CuInSeS (space group I212121) | r²SCAN | lattice thermal conductivity along a at 300 K by the Boltzmann equation in r2SCAN 6.37 W/(m K) | lattice thermal conductivity along b at 300 K by the Boltzmann equation in r2SCAN 6.34 W/(m K) | lattice thermal conductivity along c at 300 K by the Boltzmann equation in r2SCAN 6.08 W/(m K) | free path beyond which half of the heat is carried at 300 K by the Boltzmann equation in r2SCAN 185.9 nm | mean lattice thermal conductivity with one isotope of each element at 300 K by the Boltzmann equation in r2SCAN 6.30 W/(m K) | share of the heat-carrying phonons' scattering that is by four-phonon collisions at 300 K by the Boltzmann equation in r2SCAN 18.0 %